{"formula": "Fe₂OSe₂Sr", "sg": "Pmmn", "case": "Ca_Sr, 1-in-4 replacement", "xc": "r²SCAN", "remark": "not the ground state", "ΔE_sub [eV]": 0.23}
{"formula": "indium orthovanadate-I", "case": "Al_In (site 1 of 2), 1-in-4 replacement", "xc": "LDA", "remark": "doubtful: it includes the strain energy of another functional's geometry", "ΔE_sub [eV]": -3.24}
{"formula": "GaPtSr", "sg": "P6̄m2", "case": "Hg_Ga, 1-in-8 replacement", "xc": "MACE-MPA-0 (machine-learned potential)", "ΔE_sub [eV]": 0.48}
{"formula": "Ge₇Ni₁₂Pt₂", "sg": "P6̄", "case": "Si_Ge (site 1 of 3), 1-in-14 replacement", "xc": "r²SCAN", "ΔE_sub [eV]": -0.70}
{"formula": "Cu4In3Sn", "sg": "Pmm2", "case": "Ga substituting for In (site 2 of 3), 1 in 12", "xc": "GGA-PBEsol", "ΔE_sub [eV]": 0.00}
{"formula": "stannite-type copper cadmium tin selenide", "case": "O_Se, 1-in-16 replacement", "xc": "SOGGA11", "remark": "doubtful: it includes the strain energy of another functional's geometry", "ΔE_sub [eV]": -0.23}
{"formula": "Sn3Ge4Si5", "sg": "Cm", "case": "In substituting for Sn (next to 2 Ge, 1 Si and 1 Sn), 1 in 6", "xc": "HSE", "remark": "doubtful: it includes the strain energy of another functional's geometry", "ΔE_sub [eV]": 0.30}
{"formula": "Ga₃InSeTe₃", "sg": "P3m1", "case": "Hg_Ga (site 1 of 3), 1-in-12 replacement", "xc": "LDA", "remark": "doubtful: it includes the strain energy of another functional's geometry", "ΔE_sub [eV]": 0.80}
{"formula": "Ba₂LaNbO₆", "sg": "R3̄", "case": "Mo_Nb, 1-in-4 replacement", "xc": "GGA-PBEsol", "ΔE_sub [eV]": 3.09}
{"formula": "B₂CrMg₂Rh₅", "sg": "P4/mbm", "case": "Ga_B, 1-in-8 replacement", "xc": "r²SCAN", "remark": "not the ground state", "ΔE_sub [eV]": 1.37}
{"formula": "In3SbTe6", "sg": "P21/m", "case": "Pb substituting for Sb, 1 in 4", "xc": "rVV10", "ΔE_sub [eV]": -0.60}
{"formula": "Rb4CdCl6", "sg": "R-3c, rhombohedral", "case": "K incorporated on the Rb sublattice (8-fold site), 1 out of 16", "xc": "GGA-PBEsol", "ΔE_sub [eV]": 0.08}
{"formula": "Ba2GeP2", "sg": "P21/c", "case": "Al substituting for Ge, 1 in 8", "xc": "r²SCAN+D3(BJ)", "remark": "doubtful: it includes the strain energy of another functional's geometry", "ΔE_sub [eV]": -0.07}
{"formula": "Cs2BaCd2Se4", "sg": "C2/m", "case": "Cl substituting for Se (3-fold site), 1 in 12", "xc": "MS1", "remark": "doubtful: it includes the strain energy of another functional's geometry", "ΔE_sub [eV]": 0.22}
{"formula": "In4Ga4Se7Te", "sg": "Pm", "case": "Pb substituting for In (site 1 of 4), 1 in 8", "xc": "rVV10", "ΔE_sub [eV]": 1.09}
{"formula": "In₁₂La₃Mg", "sg": "P4/mmm", "case": "Ba_La (site 1 of 2), 1-in-6 replacement", "xc": "SG4", "remark": "doubtful: it includes the strain energy of another functional's geometry", "ΔE_sub [eV]": 1.09}
{"formula": "BaCaCdSb2", "sg": "Cmc21", "case": "Hg substituting for Cd, 1 in 6", "xc": "LDA", "remark": "doubtful: it includes the strain energy of another functional's geometry", "ΔE_sub [eV]": 0.09}
{"formula": "chromium gallium carbide MAX phase", "case": "Cu_Cr, 1-in-16 replacement", "xc": "r²SCAN", "remark": "doubtful", "ΔE_sub [eV]": -0.86}
{"formula": "Mo₂Te₈VW", "sg": "P6̄m2", "case": "Sb_W, 1-in-4 replacement", "xc": "MACE-MPA-0 (machine-learned potential)", "remark": "doubtful: it includes the strain energy of another functional's geometry", "ΔE_sub [eV]": 2.00}
{"formula": "Cd₂MgO₄Zn", "sg": "C2/m", "case": "Hg_Cd, 1-in-8 replacement", "xc": "r²SCAN+D3(BJ)-ATM", "ΔE_sub [eV]": 2.19}
{"formula": "LaTaN2O", "sg": "Pmc21", "case": "Lu substituting for La (8-fold site), 1 in 8", "xc": "MACE-MPA-0+D3(BJ) (machine-learned potential)", "remark": "doubtful", "ΔE_sub [eV]": 0.37}
{"formula": "GaGeNaS₄", "sg": "I4̄", "case": "Fe_Ge, 1-in-4 replacement", "xc": "LDA", "remark": "doubtful: it includes the strain energy of another functional's geometry", "ΔE_sub [eV]": 1.27}
{"formula": "CoFe₅Mn₂", "sg": "I4/mmm", "case": "Ni_Co, 1-in-4 replacement", "xc": "r²SCAN", "ΔE_sub [eV]": 0.12}
{"formula": "AsHfPTi", "sg": "P6̄m2", "case": "Zr_Hf, 1-in-8 replacement", "xc": "PET-MAD-S 1.6 (machine-learned potential)", "ΔE_sub [eV]": -0.29}
{"formula": "La6Bi2AsTe3", "sg": "P-1", "case": "Pb substituting for Bi, 1 in 6", "xc": "PET-OMAD-S (machine-learned potential)", "ΔE_sub [eV]": 0.67}
{"formula": "Ba₂Ge₃PdZn₄", "sg": "C222", "case": "Ga_Zn (site 1 of 3), 1-in-12 replacement", "xc": "HSE", "remark": "doubtful: it includes the strain energy of another functional's geometry", "ΔE_sub [eV]": -0.06}
{"formula": "AlAs₄Ga₆Sb₃", "sg": "Cm", "case": "Si_Sb (site 3 of 3), 1-in-9 replacement", "xc": "r²SCAN", "ΔE_sub [eV]": 0.66}
{"formula": "GaMo₆Si", "sg": "Pm3̄", "case": "Nb_Mo, 1-in-24 replacement", "xc": "r²SCAN", "ΔE_sub [eV]": -0.33}
{"formula": "Sb₂Se₂Te", "sg": "R3m", "case": "As_Se (6-fold site), 1-in-14 replacement", "xc": "PBEsol+D3(BJ)", "remark": "doubtful: it includes the strain energy of another functional's geometry", "ΔE_sub [eV]": 0.97}
{"formula": "MoNTa", "sg": "P4/nmm", "case": "Hf_Mo, 1-in-8 replacement", "xc": "GGA-PBEsol", "ΔE_sub [eV]": 0.54}
{"formula": "Al₉Cu₂Pt₄", "sg": "P3m1", "case": "Hg_Al (site 6 of 9), 1-in-27 replacement", "xc": "HSE", "ΔE_sub [eV]": 0.98}
{"formula": "Ca4AuGa3", "sg": "Pmm2", "case": "Pt substituting for Au, 1 in 4", "xc": "SevenNet-l3i5 (machine-learned potential)", "remark": "doubtful: it relaxed to a cell whose proportions differ from the given one's by over 8%", "ΔE_sub [eV]": -0.51}